Computed values

Ga-Zn-O in the amorphous phase (Ga:Zn at. ratio 1:5), 12 O atoms (those within 4 Å of the defect) at an O vacancy (charge 0; the missing O was bonded to 4 Zn; nearest metals Zn at 1.5 Å, Zn at 1.8 Å, Zn at 1.9 Å, Zn at 2.5 Å and Zn at 3.3 Å)
functional: r2SCAN
remark: not checked against measurements; a learned potential made the glass
mean O 1s binding energy shift in the initial-state approximation, relative to the same atoms without the defect: 0.11 eV

In-Ga-Zn oxide (amorphous, 2:1:2 metal atomic ratio), 13 O atoms (those within 4 Å of the defect) at an O vacancy (charge +2; the missing O was bonded to 2 In and 1 Ga; nearest metals Ga at 2.0 Å, In at 2.2 Å, In at 2.5 Å, Ga at 3.3 Å and Zn at 3.6 Å)
functional: r2SCAN
remark: not checked against measurements; a learned potential made the glass; includes a lasting rearrangement of the glass; without the cell's charged background, about 0.2 eV higher per unit of positive charge
mean O 1s binding energy shift in the initial-state approximation, relative to the same atoms without the defect: 0.19 eV

In-Ga-Zn oxide (amorphous, 3:1:1 metal atomic ratio), 12 non-hydroxyl O atoms (those within 4 Å of the defect) at interstitial H (charge +1; as a hydroxyl; nearest metals Zn at 2.2 Å, In at 2.4 Å, In at 2.6 Å, Ga at 2.6 Å and In at 2.9 Å)
functional: r2SCAN
remark: not checked against measurements; a learned potential made the glass; without the cell's charged background, about 0.2 eV higher per unit of positive charge
mean O 1s binding energy shift in the initial-state approximation, relative to the same atoms without the defect: 0.16 eV

Ga-Zn-O in the amorphous phase (Ga:Zn at. ratio 1:2), 13 O atoms (those within 4 Å of the defect) at an O vacancy (charge +2; the missing O was bonded to 1 Ga and 3 Zn; nearest metals Zn at 2.3 Å, Zn at 2.4 Å, Zn at 2.7 Å, Ga at 3.0 Å and Ga at 3.5 Å)
functional: r2SCAN
remark: not checked against measurements; a learned potential made the glass; without the cell's charged background, about 0.2 eV higher per unit of positive charge
mean O 1s binding energy shift in the initial-state approximation, relative to the same atoms without the defect: 0.09 eV

Ga-Zn-O in the amorphous phase (Ga:Zn at. ratio 5:1), 13 O atoms (those within 4 Å of the defect) at interstitial H (charge -1; as H on metal; nearest metals Zn at 1.7 Å, Ga at 1.7 Å, Zn at 2.8 Å, Ga at 3.1 Å and Ga at 3.1 Å)
functional: r2SCAN
remark: not checked against measurements; a learned potential made the glass; usually not the lowest form at this charge; without the cell's charged background, about 0.2 eV higher per unit of positive charge
mean O 1s binding energy shift in the initial-state approximation, relative to the same atoms without the defect: -0.21 eV

Ga-Zn-O in the amorphous phase (Ga:Zn at. ratio 2:1), 12 O atoms (those within 4 Å of the defect) at an O vacancy holding one H (charge +1; as H on metal; the missing O was bonded to 3 Ga; nearest metals Ga at 1.8 Å, Ga at 1.9 Å, Ga at 2.9 Å, Ga at 3.5 Å and Zn at 3.5 Å)
functional: r2SCAN
remark: not checked against measurements; a learned potential made the glass; without the cell's charged background, about 0.2 eV higher per unit of positive charge
mean O 1s binding energy shift in the initial-state approximation, relative to the same atoms without the defect: 0.19 eV

amorphous In-Ga-Zn oxide (In:Ga:Zn = 2:1:3), 19 O atoms (those within 4 Å of the defect) at an O vacancy with one H 3.7 Å away (charge +1; as H on metal; the missing O was bonded to 3 In and 2 Zn; the metals nearest to the vacant site are Zn at 2.2 Å, In at 2.2 Å, In at 2.3 Å, In at 2.5 Å and Zn at 2.5 Å)
functional: r2SCAN
remark: not checked against measurements; a learned potential made the glass; without the cell's charged background, about 0.2 eV higher per unit of positive charge
mean O 1s binding energy shift in the initial-state approximation, relative to the same atoms without the defect: 0.01 eV

Ga-Zn-O in the amorphous phase (Ga:Zn at. ratio 1:1), 14 O atoms (those within 4 Å of the defect) at an O vacancy holding one H (charge -1; as H on metal; the missing O was bonded to 2 Ga and 1 Zn; nearest metals Ga at 1.4 Å, Ga at 2.0 Å, Zn at 2.0 Å, Ga at 3.3 Å and Ga at 3.5 Å)
functional: r2SCAN
remark: not checked against measurements; a learned potential made the glass; metals trap two of the electrons; includes a lasting rearrangement of the glass; without the cell's charged background, about 0.2 eV higher per unit of positive charge
mean O 1s binding energy shift in the initial-state approximation, relative to the same atoms without the defect: -0.02 eV

In-Ga-O in the amorphous phase (In:Ga at. ratio 1:5), 12 O atoms (those within 4 Å of the defect) at an O vacancy holding one H (charge -1; as H on metal; the missing O was bonded to 1 In and 2 Ga; nearest metals In at 1.9 Å, Ga at 2.0 Å, Ga at 2.8 Å, Ga at 3.5 Å and Ga at 3.6 Å)
functional: r2SCAN
remark: not checked against measurements; a learned potential made the glass; it may ionize in a larger cell; metals trap two of the electrons, and in HSE06 such forms are almost never as stable as charge +1; without the cell's charged background, about 0.2 eV higher per unit of positive charge
mean O 1s binding energy shift in the initial-state approximation, relative to the same atoms without the defect: -0.16 eV

amorphous In-Ga oxide (In:Ga = 1:1), 19 O atoms (those within 4 Å of the defect) at an O vacancy with one H 3.2 Å away (charge -1; as H on metal; the missing O was bonded to 1 In and 2 Ga; the metals nearest to the vacant site are In at 1.7 Å, Ga at 1.7 Å, Ga at 2.2 Å, Ga at 2.6 Å and Ga at 3.5 Å)
functional: r2SCAN
remark: not checked against measurements; a learned potential made the glass; metals trap two of the electrons, and in HSE06 such forms are almost never as stable as charge +1; includes a lasting rearrangement of the glass; without the cell's charged background, about 0.2 eV higher per unit of positive charge
mean O 1s binding energy shift in the initial-state approximation, relative to the same atoms without the defect: -0.08 eV

In-Zn-O in the amorphous phase (In:Zn at. ratio 1:2), 11 non-hydroxyl O atoms (those within 4 Å of the defect) at interstitial H (charge -1; as a hydroxyl; nearest metals Zn at 2.5 Å, Zn at 2.6 Å, Zn at 2.6 Å, In at 2.7 Å and In at 2.7 Å)
functional: r2SCAN
remark: not checked against measurements; a learned potential made the glass; it may ionize in a larger cell; metals trap two of the electrons, and in HSE06 such forms are almost never as stable as charge +1; includes a lasting rearrangement of the glass; without the cell's charged background, about 0.2 eV higher per unit of positive charge
mean O 1s binding energy shift in the initial-state approximation, relative to the same atoms without the defect: 0.04 eV

In-Ga-Zn oxide (amorphous, 1:4:1 metal atomic ratio), 16 O atoms (those within 4 Å of the defect) at an O vacancy holding one H (charge -1; as H on metal; the missing O was bonded to 3 Ga and 1 Zn; nearest metals Ga at 1.5 Å, Ga at 1.8 Å, Zn at 2.2 Å, Ga at 2.4 Å and Zn at 3.4 Å)
functional: r2SCAN
remark: not checked against measurements; a learned potential made the glass; it may ionize in a larger cell; metals trap two of the electrons, and in HSE06 such forms are almost never as stable as charge +1; without the cell's charged background, about 0.2 eV higher per unit of positive charge
mean O 1s binding energy shift in the initial-state approximation, relative to the same atoms without the defect: -0.15 eV